{"formula": "an O vacancy with added NH near the interface of amorphous Al2O3 on bixbyite In2O3(001)", "case": "0.0 Å into the bixbyite In2O3 from interface 1", "xc": "HISS", "remark": "one site in one model; shallow levels aren't counted", "stable charge with the Fermi level at the VBM of bixbyite In2O3 [e]": 2, "stable charge with the Fermi level at the CBM of bixbyite In2O3 [e]": 0.00}